Calculated properties

| compound | space group | case | method | remark | result |
|---|---|---|---|---|---|
| NiCu3Al2 | P3m1 | Si substituting for Al (site 3 of 4), 25% Si | PBEsol+SOC | - | maximum spin magnetic moment on a single atom 0.279 μB; maximum absolute local orbital moment 0.037 μB |
| Cr3Mn3O8 | C2/m | - | TM | not the ground state | maximum spin magnetic moment on a single atom 4.378 μB |
| LiSc2RuO6 | P2_1/c, No. 14 | - | MS-PBEl | not the ground state | maximum spin magnetic moment on a single atom 2.008 μB |
| Sr3NiPbO6 | R-3c | - | PBEsol | - | maximum spin magnetic moment on a single atom 1.495 μB |